Calculated properties

* cubic Au<sub>3</sub>In<sub>10</sub> (Pm-3m, No. 221): r²SCAN ρ 8.80 g cm⁻³, signed distance to the hull of all other phases (positive above) 144 meV atom⁻¹, E<sub>coh</sub> 2.71 eV atom⁻¹, N(E<sub>F</sub>) 0.31 per eV per atom
* PbMnF6 (R-3): r2SCAN+U ρ 5.06 g cm⁻³, signed distance to the hull of all other phases (positive above) 154 meV atom⁻¹